DFT results

AlN (aluminum nitride), antisite aluminum on the nitrogen sublattice, lowest-energy structure taken separately for each charge / HSE06 (remark: not checked against measurements) / transition level above the valence band top at a hydrostatic volume change of -1.5% (+1/0): 3.595 eV / transition level above the valence band top at a hydrostatic volume change of +1.5% (+1/0): 3.513 eV / transition level above the valence band top at -2% biaxial strain in the (001) plane (+1/0): 3.583 eV / transition level above the valence band top at -1% strain under uniaxial stress along [100] in the most favourable orientation (+1/0): 3.567 eV / transition level above the valence band top at +1% strain under uniaxial stress along [100] in the most favourable orientation (+1/0): 3.537 eV
monoclinic gallium(III) oxide, substitutional germanium impurity at the gallium site next to an oxygen self-interstitial, lowest-energy structure taken separately for each charge / HSE06 (remark: the pair may not be bound; the supercell may bias an open shell's anisotropy; its two charges lie on unlike sites or axes; not checked against measurements) / transition level above the valence band top at a hydrostatic volume change of -1.5% (+2/+1): 1.159 eV / transition level above the valence band top at a hydrostatic volume change of +1.5% (+2/+1): 1.224 eV / transition level above the valence band top at -2% biaxial strain in the (001) plane (+2/+1): 1.141 eV / transition level above the valence band top at +2% biaxial strain in the (001) plane (+2/+1): 1.118 eV / transition level above the valence band top at -1% strain under uniaxial stress along [100] (+2/+1): 1.150 eV / transition level above the valence band top at +1% strain under uniaxial stress along [100] (+2/+1): 1.230 eV
cubic diamond (carbon), silicon-vacancy complex, lowest-energy structure taken separately for each charge / HSE06 / transition level above the valence band top at a hydrostatic volume change of -1.5% (0/-1): 1.425 eV / transition level above the valence band top at a hydrostatic volume change of +1.5% (0/-1): 1.439 eV / transition level above the valence band top at -2% biaxial strain in the (001) plane in the most favourable orientation (0/-1): 1.181 eV / transition level above the valence band top at +2% biaxial strain in the (001) plane in the most favourable orientation (0/-1): 1.141 eV / transition level above the valence band top at -1% strain under uniaxial stress along [110] in the most favourable orientation (0/-1): 1.357 eV / transition level above the valence band top at +1% strain under uniaxial stress along [110] in the most favourable orientation (0/-1): 1.330 eV
Si (silicon), scandium substitutional, lowest-energy structure taken separately for each charge / HSE06 / transition level above the valence band top at a hydrostatic volume change of -1.5% (+1/0): 0.284 eV / transition level above the valence band top at a hydrostatic volume change of +1.5% (+1/0): 0.140 eV / transition level above the valence band top at -2% biaxial strain in the (001) plane in the most favourable orientation (+1/0): 0.244 eV / transition level above the valence band top at -1% strain under uniaxial stress along [110] in the most favourable orientation (+1/0): 0.230 eV / transition level above the valence band top at +1% strain under uniaxial stress along [110] in the most favourable orientation (+1/0): 0.197 eV
BN [F-43m], Cr on B's site, in its lowest form at each charge / HSE06 (remark: not checked against measurements) / transition level above the valence band top at a hydrostatic volume change of -1.5% (0/-1): 4.378 eV / transition level above the valence band top at a hydrostatic volume change of +1.5% (0/-1): 4.269 eV / transition level above the valence band top at -2% biaxial strain in the (001) plane in the most favourable orientation (0/-1): 4.353 eV / transition level above the valence band top at +2% biaxial strain in the (001) plane in the most favourable orientation (0/-1): 4.006 eV / transition level above the valence band top at -1% strain under uniaxial stress along [110] in the most favourable orientation (0/-1): 4.313 eV / transition level above the valence band top at +1% strain under uniaxial stress along [110] in the most favourable orientation (0/-1): 4.301 eV
monoclinic hafnia, substitutional tungsten impurity at the hafnium site next to a hafnium vacancy defect, lowest-energy structure taken separately for each charge / HSE06 (remark: the supercell may bias an open shell's anisotropy; not checked against measurements) / transition level above the valence band top at a hydrostatic volume change of -1.5% (-2/-3): 3.984 eV / transition level above the valence band top at a hydrostatic volume change of +1.5% (-2/-3): 3.917 eV / transition level above the valence band top at +2% biaxial strain in the (001) plane (-2/-3): 3.839 eV / transition level above the valence band top at -1% strain under uniaxial stress along [100] (-2/-3): 3.976 eV / transition level above the valence band top at +1% strain under uniaxial stress along [100] (-2/-3): 3.905 eV
GaN (gallium nitride), substitutional fluorine impurity at the nitrogen site next to a substitutional oxygen impurity at the nitrogen site, lowest-energy structure taken separately for each charge / HSE06 (remark: the pair may not be bound; its two charges lie on unlike sites or axes; not checked against measurements) / transition level above the valence band top at a hydrostatic volume change of -1.5% (+3/+1): 2.020 eV / transition level above the valence band top at a hydrostatic volume change of +1.5% (+3/+1): 2.074 eV / transition level above the valence band top at -2% biaxial strain in the (001) plane (+3/+1): 1.975 eV / transition level above the valence band top at +2% biaxial strain in the (001) plane (+3/+1): 1.963 eV / transition level above the valence band top at -1% strain under uniaxial stress along [100] in the most favourable orientation (+3/+1): 1.991 eV / transition level above the valence band top at +1% strain under uniaxial stress along [100] in the most favourable orientation (+3/+1): 2.017 eV
HfSiO₄ (hafnium silicate) [I4₁/amd], substitutional phosphorus impurity at the silicon site next to hydrogen in an interstitial position, lowest-energy structure taken separately for each charge / HSE06 (remark: the pair may not be bound; not checked against measurements) / transition level above the valence band top at a hydrostatic volume change of -1.5% (+2/0): 4.244 eV / transition level above the valence band top at a hydrostatic volume change of +1.5% (+2/0): 4.272 eV / transition level above the valence band top at -2% biaxial strain in the (001) plane (+2/0): 4.185 eV / transition level above the valence band top at +2% biaxial strain in the (001) plane (+2/0): 4.319 eV / transition level above the valence band top at -1% strain under uniaxial stress along [100] in the most favourable orientation (+2/0): 4.252 eV / transition level above the valence band top at +1% strain under uniaxial stress along [100] in the most favourable orientation (+2/0): 4.287 eV